Within B3LYP-D4/C-PCM, the first transition state (TS1) along the pathway by which H$_3$PO$_4$ breaks the Si–O bond of SiF$_3$-OSi(OH)$_3$ (a cluster representing SiO$_2$) in water (2 further explicit waters, etchant at 1 mol/L, associative path; at this point: Si-O forms) is found to have a distance between the central Si and the leaving O of 1.607 angstrom, an abs(ν$_{imag}$) of 155 1/cm, a d(Si–O) of the forming bond of 2.263 angstrom and a bond angle between the attacking and departing groups of 82 deg.